Calculated properties

Task: estimate the HSE06 ΔSCF on r2SCAN geometries result for a Zn atom (neighbours O at 1.87, 1.89 and 1.99 Å; nearest metal Zn at 2.66 Å; 2.62 Å from the defect) at an O vacancy (charge +2; the missing O was bonded to 2 In and 2 Zn; nearest metals In at 2.5 Å, Zn at 2.6 Å, Zn at 2.6 Å, Zn at 2.6 Å and In at 2.7 Å) in amorphous In-Ga-Zn-O (In:Ga:Zn = 5:1:6) (remark: not checked against measurements; a learned potential made the glass; without the cell's charged background, about 0.2 eV higher per unit of positive charge).
Answer: Zn 2p chemical shift in binding energy, referenced to the average of all Zn sites in the defect-free film 0.96 eV

Q: What does PBEsol on rescaled r2SCAN geometries give for a free-standing 2.66 nm diameter [110] nanowire of Al (Fm-3m) (99 atoms per repeat)?
A: The N(EF) is 0.416 states/(eV atom).

Task: estimate the DLPNO-CCSD(T)/CBS//B3LYP-D4 plus ωB97M-V/SMD solvation with no outer waters result for the aqueous equilibrium [Ag(NH3)3]⁺ + NH3 ⇌ [Ag(NH3)4]⁺ (remark: the same calculation in ωB97M-V/SMD missed its lab check; the method's mean absolute error on like measurements is 9.5 log units).
Answer: log K for binding at 25 °C -2.0

Q: What does harmonic transition-state theory on optB88-vdW//rev-vdW-DF2 give for the dissociation of adsorbed SiHF into adsorbed SiF and H on Ir(211) (remark: the same calculation in rev-vdW-DF2 missed its lab check on barriers; the saddle is mainly another motion than the bond's breaking)?
A: The log10 kf(200 °C) in s⁻¹ is 11.3, the log10 kf(300 °C) in s⁻¹ is 11.5, the log10 kf(400 °C) in s⁻¹ is 11.6 and the log10 kb (s⁻¹ per site, unit coverages) at 300 °C is -0.9.

Q: What does ωB97X-D3(BJ) give for gaseous Ti(OEt)2 (name: diethoxotitanium)?
A: The Hirshfeld charge on Ti is 0.46 e, the Hirshfeld charge on each ethoxo ligand is -0.23 e, the Hirshfeld ρs(Ti) is 1.96 and the Hirshfeld spin population on each ethoxo ligand is 0.02.

Task: estimate the PBE0-D3(BJ)//ωB97X-D3(BJ) result for the gas-phase dissociative electron attachment e⁻ + SnH(OMe)2 → SnH(OMe)⁻ + OCH3 (remark: not checked against measurements).
Answer: thermodynamic threshold (T = 0 K) 0.72 eV

Q: What does rev-vdW-DF2 give for an adlayer of vtms on Al-terminated θ-CuAl2(001) (1.46 nm² cell, vtms: vinyltrimethylsilane, SiC5H12)?
A: The φ (coverage 0.7 nm⁻²) is 4.01 eV, the mean net charge per adsorbate from Bader analysis, coverage 0.7 per nm² is -1.40 e, the φ (coverage 1.4 nm⁻²) is 3.97 eV, the mean net charge per adsorbate from Bader analysis, coverage 1.4 per nm² is -1.40 e, the φ (coverage 2.1 nm⁻²) is 3.94 eV and the φ (coverage 2.7 nm⁻²) is 3.92 eV.

Q: What does DD-r2SCAN give for Ca incorporated on the Al sublattice in alpha-Al₂O₃ (total magnetization (μB): 1 for q = 0, 0 for q = -1) (remark: such values missed their lab check)?
A: The FWHM at 0 K of the luminescence from electron capture by a centre of charge 0 is 0.91 eV.

Task: estimate the RPBE at r2SCAN's lattice result for Si incorporated on the Hf sublattice neighboring Y incorporated on the Hf sublattice in monoclinic HfO₂ (defect charge -1, C1 point symmetry) (remark: the structure may be metastable in r2SCAN).
Answer: average distance between the defect Si atom and 3 neighboring O atoms 1.666 Å

Q: What does r²SCAN give for Pca2₁ HfO₂ with 12.5% Al on cation sites, compensated by vacancies on 3.12% of O sites ((111) film, biaxial strain ε = 0%, one quasi-random cation arrangement in a Hf₂₈Al₄O₆₂ cell) (remark: not checked against measurements; a more distorted form of the stress-free polar phase is lower)?
A: The mean static k value at fixed strain is 24.0, the low-frequency dielectric constant along the growth direction at constant strain is 26.2, the mean high-frequency relative permittivity is 4.46, the clamped static relative permittivity along a (long axis) is 19.0, the static dielectric constant along b at fixed strain is 24.0 and the static dielectric constant along the polar c axis at fixed strain is 29.0.

Q: What does r2SCAN-D4//ωB97X-D3(BJ) give for dissociative electron capture by gaseous MoH₂Cl₄ to give MoH₂Cl₃⁻ and atomic chlorine (remark: not checked against measurements; the neutral has a lower form)?
A: The thermodynamic threshold (T = 0 K) is -0.36 eV.

Q: What does r2SCAN-D4//ωB97X-D3(BJ) give for the gas-phase ion-pair formation e⁻ + GaMe3(SMe2) → GaMe3⁻ + Me2S⁺ + e⁻ (remark: not checked against measurements)?
A: The thermodynamic threshold (T = 0 K) is 9.02 eV.

Task: estimate the ωB97M-V//ωB97X-D3(BJ) result for the gas-phase dissociation Hacnac⁺ → CH3NHC(CH2)CHC(O)CH3⁺ (rearranged) + H (parent molecule: 4-methylamino-3-penten-2-one) (remark: not checked against measurements).
Answer: energy of dissociation at 0 K 3.13 eV

Q: What does rev-vdW-DF2 give for the reaction CHCHCC* → C2H2* + C2* on Mo(111)?
A: The C···C distance in the TS, breaking bond is 1.86 Å, the magnitude of the TS imaginary frequency with the slab atoms held fixed is 368 cm-1, the net adsorbate charge at the transition state from Bader analysis is -2.27 e and the ZPVE correction to the forward barrier height is -0.07 eV.

Q: What does r2SCAN+rVV10 give for the band of the N-H stretch of NH bonded to Al and N (one mode per cell) at the reacting site after the step N2H4(g) → N2H3* + H* (at two bonded surface atoms (bare Al and bare N)) on clean AlN(10-10) (1.2 nm² supercell) (remark: not checked against measurements; the product may have lower forms)?
A: The IR intensity per cell from the dynamic dipole normal to the surface is 0.2 km/mol.

Q: What does ωB97M-V/C-PCM//B3LYP-D4 give for the reaction of HF₂⁻ with GeH(GeH₃)₂-H (a germanium cluster model) in water that breaks the Ge–H bond (direct mechanism with no adduct intermediate, 4 additional explicit waters, etchant concentration 1 mol/L) (remark: this method missed its lab check; the change with temperature is unreliable; ωB97M-V's barriers for Ge and SiGe are far above those from measured etch rates)?
A: The log10 of the Eyring rate constant per bond (s⁻¹) at 80 °C and 1 M etchant is -9.6.

Task: estimate the transition-state theory on RPBE//r2SCAN+rVV10 result for the reaction Sn (adatom) + Si (top layer) → Sn (top layer) + Si (adatom) (an adatom's exchange into the top layer) on clean Si(001)-2×1, strained by −1.5% in its plane (2.29 nm² cell) (remark: not checked against measurements; a bare dimer is flat rather than buckled in some state; a spin crossing wasn't calculated; its electronic state is in doubt).
Answer: log10(k/s⁻¹) from an intermediate at 400 °C 5.0, log10(k/s⁻¹) from an intermediate at 600 °C 6.8, log10(k/s⁻¹) from an intermediate at 800 °C 8.0 and log10(k/s⁻¹) from an intermediate at 1000 °C 8.8

Q: What does rev-vdW-DF2//r2SCAN+rVV10 give for the reaction [C6H15O3Si]* + Ru(tmm)(CO)3 → [C6H15O3Si]Ru(tmm)(CO)2* + CO (Ru(tmm)(CO)3 = tricarbonyl(trimethylenemethane)ruthenium) at a full inhibitor layer of trimethoxy(propyl)silane (bound by Si(nPr)(OMe)3 → SiC6H15O3* + ½ H2; 1.9 per nm²) on clean (0001) facet of Ru (1.57 nm² surface unit cell) (remark: not checked against measurements)?
A: The ΔE, separated reactants → adsorbed products is 1.08 eV.

Task: estimate the ωB97M-V//ωB97X-D3(BJ) result for the gas-phase dissociative electron attachment e⁻ + WO2F2 → WO2F + F⁻ (remark: not checked against measurements).
Answer: thermodynamic threshold (T = 0 K) 2.69 eV

Task: estimate the r2SCAN+rVV10 result for Ta(NMe2)5 adsorbed on bare rutile SnO2(110) (adsorbed without dissociation, 0.78/nm²) (remark: not checked against measurements; partly dissociated, with a bond stretched by over 18%; the gap nearly closes, so it's sensitive to the cell and method; depends on the slab's thickness).
Answer: E_slab+ads − E_slab − E_ads,free -2.44 eV

Q: What does ωB97M-V//ωB97X-D3(BJ) give for the gas-phase dissociative ionization e⁻ + BiF3 → BiF2⁺ + F + 2 e⁻ (remark: not checked against measurements)?
A: The thermodynamic threshold (T = 0 K) is 13.10 eV.

Q: What does r2SCAN-D4//ωB97X-D3(BJ) give for the abstraction reaction ZrCl₄ + SiH₃ → ZrCl₃ + SiH₃Cl in the gas phase (remark: the same calculation in ωB97M-V missed its lab check on activation energies; the saddle lies below the separated products)?
A: The ΔH‡ (298 K, doublet path, vs. separated reactants) is 10.8 kJ mol⁻¹.

Q: What does CCSD(T)//PBE0-D3(BJ) give for the gas-phase reaction Zn(nBu)Cl → ZnHCl + C4H8 (C4H8: 1-butene) (remark: not checked against measurements)?
A: The molar enthalpy of reaction, Δ_rH_m, at 298 K is 110.9 kJ mol⁻¹.

Q: What does r²SCAN give for TiN (Fm3̄m) (compressive loading in the [110] direction, uniaxial stress state)?
A: The true compressive stress at 12% compression is 73.9 GPa, the true compressive stress at 14% compression is 89.1 GPa, the true compressive stress at 16% compression is 103.2 GPa and the true compressive stress at 18% compression is 114.5 GPa.

Q: What does RPBE on r2SCAN+rVV10 geometries give for the Ru/o-Hf₀.₅Zr₀.₅O₂/Ru stack in short circuit ((111)-oriented Pca2_1 film, (0001)-oriented metal) (6 cation planes thick, ordered alloy, hcp Ru strained to fit the film, abrupt single-domain model, polarization counted from cubic fluorite, with Y in place of all the outermost cations and 1/2 O removed for each outermost cation at its top interface, polarized toward the top interface) (remark: not checked against measurements)?
A: The top-interface CBO shift from the stoichiometric-interface value is 0.05 eV.

Q: What does transition-state theory on HSE06-D3(BJ)//r2SCAN+rVV10 (no better than guessing on published processes) give for the initial uptake of bis(ethylcyclopentadienyl)ruthenium after the inhibitor bis(dimethylamino)dimethylsilane (100 Pa; a full layer wherever it stays) on amorphous WO3 with 4.1 OH per nm² (a model of tungsten's native oxide) versus methylated amorphous SiO2 (a model of SiOCH), with 2.8 Si-CH3 and 1.4 OH per nm² (P_prec = 10 Pa) (remark: r2SCAN+rVV10 missed its lab check on sticking probabilities; first steps on ideal surfaces, not a film's selectivity; one patch of a glass that a learned potential made; the slab may have a lower form; this approach missed its lab check on selectivity; uptake on SiOCH may be too high; uptake on oxidised W may be too low)?
A: The lg of the uptake rate on surface-oxidised W relative to that on SiOCH, at 150 °C is -28.3, the lg of the uptake rate on surface-oxidised W relative to that on SiOCH, at 250 °C is -23.8 and the lg of the uptake rate on surface-oxidised W relative to that on SiOCH, at 350 °C is -20.3.

Task: estimate the transition-state theory on HSE06-D3(BJ)//r2SCAN+rVV10 result for the reaction O-[C6H15Si]* + Ru(EtCp)2 → O-Ru(EtCp)* + [C6H15Si]EtCp (Ru(EtCp)2 = bis(ethylcyclopentadienyl)ruthenium) at a full inhibitor layer of butyl(dimethylamino)dimethylsilane (bound by SiMe2(nBu)(NMe2) + H* → SiC6H15* + C2H7N; 2.1 per nm²) on amorphous SiO₂ with 4.1×10¹⁴ OH/cm² (1.45 nm² supercell, gas pressure 10 Pa) (remark: not checked against measurements; from a constrained structure, not a true saddle; one patch of a glass that a learned potential made; the final products' energy is unknown; the slab has a lower form; with estimated vibrations).
Answer: log₁₀ of the net reaction rate per surface site (s⁻¹) at 150 °C, side reactions ignored -49.7, log₁₀ of the net reaction rate per surface site (s⁻¹) at 250 °C, side reactions ignored -40.8 and log₁₀ of the net reaction rate per surface site (s⁻¹) at 350 °C, side reactions ignored -34.8

Q: What does ωB97M-V/SMD//B3LYP-D4 give for hydrolysis of the Si–N bond in the silicon nitride cluster model SiH(OH)₂-NHSiH₃ by water in aqueous solution (microsolvated by 3 additional waters, in pure water, direct adduct-free channel) (remark: this method missed its lab check; ωB97M-V's Si-N barriers are far below those from measured etch rates)?
A: The gas-phase electronic energy component of the Gibbs free energy of activation at 25 °C is 73.4 kJ mol⁻¹, the implicit-solvent correction to the activation free energy at 25 °C is -30.6 kJ mol⁻¹, the zero-point energy contribution to the Gibbs free energy of activation at 25 °C is 0.8 kJ mol⁻¹, the finite-temperature enthalpy correction to the Gibbs free energy barrier (without ZPVE) at 25 °C is 0.2 kJ mol⁻¹ and the entropy term (-TΔS) of the free energy barrier at 25 °C is 38.8 kJ mol⁻¹.

Task: estimate the transition-state theory on r2SCAN+rVV10 result for one HCl molecule in amorphous SiC:H dielectric whose H atomic fraction is 42% (represented by Si₄₀C₄₄H₆₀) (remark: not checked against measurements; the glass is a bond-switching model; for the intact gas, which may also react with the glass; uncertain by an order of magnitude or more; a real film may be far more permeable; in some cells a lower path may be missing, or the gas reacts beyond the saddle).
Answer: log10 of the permeation coefficient in mol/(m·s·Pa) (low-pressure limit, 25 °C, median of 5 cells) -52.9, log10 of the permeation coefficient in mol/(m·s·Pa) (low-pressure limit, 200 °C, median of 5 cells) -39.2 and log10 of the permeation coefficient in mol/(m·s·Pa) (low-pressure limit, 400 °C, median of 5 cells) -32.2

Task: estimate the rev-vdW-DF2 result for a substitutional In atom in the top layer of Cu(111) (remark: this method missed its lab check on pure metals).
Answer: substitution energy E_sub with InH₃ gas minus 3/2 H₂ as the In reservoir and solid Cu as the Cu reservoir -2.82 eV and energy of segregation from the corresponding site 4.1 Å deep to this site (negative if favorable) -1.16 eV

Task: estimate the GGA-PBEsol result for the band of the twist of CH2 bonded to C and Si (mixed with the rock of CH3 bonded to C; the higher in wavenumber of 2 such; one mode per cell) at the reacting site after the step Si-H* + Si(nPr)Cl3 → Si-Si(nPr)Cl2* + HCl on Si(100)-(2×1), with one H on each dimer atom (1.2 nm² cell) (remark: not checked against measurements; the product may have lower forms; rough, from few k-points).
Answer: IR intensity per cell summed over both in-plane directions 7.5 km/mol

Q: What does r2SCAN molecular dynamics give for one impact of a neutral 6.8 eV Xe atom on bare Pt(111) (incident at 45° from the normal, on a line that passes 1.71 Å from Pt at the top and 0.47 Å from Pt at the top, slab at 0 K, depths below the host's highest atom, negative above it) (remark: one trajectory, not a mean)?
A: The projectile kinetic energy Ek at time 112.7 fs is 4.30 eV, the projectile kinetic energy Ek at time 134.2 fs is 3.85 eV, the projectile kinetic energy Ek at time 188.1 fs is 4.31 eV, the projectile kinetic energy Ek at time 238.8 fs is 4.55 eV, the projectile kinetic energy Ek at time 289 fs is 4.53 eV and the projectile kinetic energy Ek at time 339.5 fs is 4.48 eV.